Computed values

formula & functional & remark & step-edge diffusion hop rate per path along the lower side of the step at 25 °C [s⁻¹] & step-edge diffusion hop rate per path along the lower side of the step at 100 °C [s⁻¹] & step-edge diffusion hop rate per path along the lower side of the step at 250 °C [s⁻¹] & step-edge diffusion hop rate per path along the lower side of the step at 400 °C [s⁻¹] \\
\hline
isolated Ru(ads) at step B (triangular microfacet) of Au(111) & transition-state theory on r²SCAN+rVV10 & this method missed its lab check on barriers; the adatom is metastable, as it's lower once it enters or rearranges the surface & 420 & 39000 & 6.9e+06 & 1.2e+08 \\